Calculated properties

Al2CrO5 (C2/c), at 300 K
functional: r2SCAN+U
cubic forces at classical thermal displacements percent of harmonic: 12
four phonon percent of heat carrying phonons scattering: 4
tunnelling percent of conductivity: 4

TlNdS2 (R-3m), at 300 K
functional: r2SCAN+rVV10
lattice thermal conductivity within one 100 nm grain (a): 1.9 W/(m K)
lattice thermal conductivity within one 100 nm grain (b): 1.9 W/(m K)
lattice thermal conductivity within one 100 nm grain (c): 0.83 W/(m K)

Ca2Rh5B4 (calcium rhodium boride) (Fmmm)
functional: r2SCAN meta-GGA
rms displacement along one axis at 0 K (Ca): 0.051 Å
rms displacement along one axis at 0 K (Rh): 0.033 Å
rms displacement along one axis at 0 K (B): 0.061 Å

Ag2SrGeSe2S2 (C2)
functional: r2SCAN meta-GGA
elastic constant (C46): -0.4 GPa

RhPSe (P2_13)
functional: r2SCAN meta-GGA
highest mode slope: 2.9 cm-1/GPa
highest mode Gruneisen parameter: 1.17
least Gruneisen parameter of modes from 50 cm-1: 0.9
bulk modulus: 159 GPa

NiC2O4 (P2_1/c), at 600 K
functional: r2SCAN+U
lattice thermal conductivity within one 100 nm grain (a): 5.4 W/(m K)
lattice thermal conductivity within one 100 nm grain (b): 2.1 W/(m K)
lattice thermal conductivity within one 100 nm grain (c): 2.8 W/(m K)

Sr4CaO5 (strontium calcium oxide) (I4/m)
functional: r2SCAN meta-GGA
rms displacement along one axis at 0 K (Sr): 0.038 Å
rms displacement along one axis at 0 K (Ca): 0.048 Å
rms displacement along one axis at 0 K (O): 0.062 Å

CaGeSe2 (Pmn2_1)
functional: r2SCAN+rVV10
vibrational free energy (50 K): 24 meV/atom
vibrational free energy (100 K): 18 meV/atom
vibrational free energy (200 K): -5 meV/atom
vibrational free energy (298 K): -41 meV/atom
vibrational free energy (600 K): -193 meV/atom
vibrational free energy (1000 K): -454 meV/atom